DFT results

DFT-PBE gives the (010) facet of Nb<sub>2</sub>AsP [Imm2, #44] (6.8 Å thick film) an average DOS within approximately ±0.2 eV of the Fermi level of 0.643 states/eV per atom.

PBE0@PBE gives a sheet of GaInSe<sub>2</sub> [Cm, #8] (number of layers: 2) (remark: doubtful) an EA of 3.9 eV.

DFT-PBE predicts that the (100) surface of LiAg3Cl4 [C2/m] (6.4 Å film) has a ⟨d<sub>NN</sub>⟩ of 2.528 angstrom, a geometric slab thickness excluding atomic radii of 3.975 angstrom and a shortest interatomic distance d<sub>min</sub> of 2.481 angstrom.

DFT-PBEsol gives the (001) facet of Au<sub>2</sub>Mn [I4/mmm, #139] (17.2 Å thick film) an electron work function of 5.0 eV.

hybrid DFT (HSE06) predicts that a sheet of WSSe (remark: doubtful) has an EA of 3.9 eV.

PBE0@PBE predicts that a sheet of InS [P-6m2, #187] (number of layers: 2) has a calculated band gap of 2.8 eV. Measurements on bulk InS (orthorhombic, Pnnm) find a band gap of 1.9 eV.

MS2 predicts that a neutral silicon vacancy defect (site 3 of 7) in Ge<sub>3</sub>Si<sub>7</sub> [Cm, #8] (Si-rich environment, 30 atoms per supercell) (remark: doubtful: it includes the strain energy of another functional's geometry) has a formation enthalpy of 4.4 eV.

DFT-PBEsol predicts that Cd<sub>5</sub>S<sub>2</sub>Se<sub>2</sub>Te [I-4m2, #119] has a Debye characteristic temperature from elastic data of 188.2 K.

DFT (LDA) gives a nitrogen substitutional on carbon in Si<sub>7</sub>C [P-43m, #215] (1-in-4 replacement) (remark: doubtful: it includes the strain energy of another functional's geometry) a substitution energy E<sub>sub</sub> of -0.9 eV.

HSEsol predicts that the (100) facet of t-ZrO<sub>2</sub> (8.9 Å thick film) has an EA of 1.6 eV. As measured, ZrO2 (phase not stated) has an electron affinity of 2.4 eV.

DFT-PBE predicts that Zn<sub>2</sub>CaSb<sub>2</sub> [P-3m1, #164] has an average DOS within approximately ±0.4 eV of the Fermi level of 0.065 states/eV per atom.

DFT (r2SCAN) gives the (110) facet of L10 PdNi [P4/mmm, #123] (7.5 Å thick film) an electron work function of 4.9 eV.

DFT (LDA) gives the (11-20) surface of NaBiS2 [R-3m] (6.0 Å film) an IP of 4.6 eV.

DFT-PBEsol gives the (100) facet of SnAl<sub>3</sub> [I4/mmm, #139] (6.4 Å thick film) a ⟨d<sub>NN</sub>⟩ of 2.953 angstrom, a geometric slab thickness excluding atomic radii of 4.622 angstrom and a shortest interatomic distance d<sub>min</sub> of 2.905 angstrom.

DFT (r2SCAN) gives neutral antisite gallium on the antimony sublattice (site 2 of 2) in Ga<sub>4</sub>In<sub>2</sub>P<sub>3</sub>Sb<sub>3</sub> [Pmm2, #25] (24-atom supercell) an average outward breathing displacement of the defect's nearest neighbours of -0.157 angstrom and a largest displacement of a host atom of 0.221 angstrom.

DFT-PBEsol gives TiNbHfGeO<sub>8</sub> [P222, #16] a largest local magnetic moment (spin contribution) of 0.298 μ_B.

DFT (r2SCAN) gives alpha-cristobalite-like CO<sub>2</sub> a calculated band gap of 7.4 eV.

HSEsol gives a sheet of Sb<sub>2</sub>S<sub>3</sub> [R-3m, #166] (number of layers: 2) an IP of 5.9 eV.

DFT-PBE predicts that LaCo2Ni2Zn [Ama2] has an average DOS within approximately ±0.4 eV of the Fermi level of 1.034 states/eV per atom, a degree of spin polarisation around E<sub>F</sub> of -48.64 % and a largest local magnetic moment (spin contribution) of 1.158 μ_B.

WC predicts that the (11-20) facet of ZnCu<sub>6</sub> [R-3m, #166] (5.1 Å thick film) has an electron work function of 4.3 eV.

MACE-MPA-0+D3(BJ) (machine-learned potential) predicts that a lead substitutional on indium in Al<sub>2</sub>InScN<sub>4</sub> [I-4, #82] (-1% biaxial strain in the (001) plane, 1/4 doping) has a substitution energy E<sub>sub</sub> of 1.9 eV.

DFT-PBEsol predicts that Ti<sub>2</sub>SrBaO<sub>6</sub> [I4mm, #107] has an average volume per atom of 12 A^3/atom.

DFT-PBEsol predicts that a (110) film of ScS (~9 Å thick) has an average DOS within approximately ±0.2 eV of the Fermi level of 0.713 states/eV per atom.

DFT (r2SCAN) predicts that the (010) surface of Na5LiC6 [Imm2] (6.1 Å film) has a ⟨d<sub>NN</sub>⟩ of 1.865 angstrom, a geometric slab thickness excluding atomic radii of 3.875 angstrom and a shortest interatomic distance d<sub>min</sub> of 1.250 angstrom.

rVV10 gives PtPdSe<sub>4</sub>O<sub>10</sub> [P-1, #2] (remark: doubtful) a m<sub>h</sub>* (harmonic average over directions) of 1.579 mₑ.

DFT (r2SCAN) gives the (010) facet of marcasite-type OsP<sub>2</sub> [Pnnm, #58] (14.7 Å thick film) an IP of 5.6 eV.

SevenNet-0 (machine-learned potential) predicts that Sr2SnRuO6 [I4/m] (remark: not the ground state; doubtful: the cell and its end members may not have kept one structure) has an energy of mixing ΔE<sub>mix</sub> (reference states: SrRuO<sub>3</sub> and SrSnO<sub>3</sub>, both in space group I4/mcm) of 43.71 meV atom⁻¹.

RPBE gives the (001) facet of face-centered cubic Sr (18.0 Å thick film) an electron work function of 2.4 eV. In the lab, Sr (Fm-3m) shows a work function of 2.74 eV (mean of literature values, surface cleanliness less certain).

SevenNet-l3i5 (machine-learned potential) gives the (11-20) facet of In<sub>5</sub>PAs<sub>4</sub> [R3m, #160] (6.4 Å thick film) a specific surface energy of 0.5 J m⁻².

DFT (LDA) predicts that BiLiO<sub>3</sub> [R-3, #148] has an average volume per atom of 12 A^3/atom.

DFT (LDA) predicts that the (11-20) surface of CuCrSe2 [R3m] (3.6 Å film) has an electron work function of 4.9 eV.

PBE0@PBE gives the (0001) facet of α-quartz-type BeF<sub>2</sub> (8.7 Å thick film) a calculated band gap of 10.2 eV.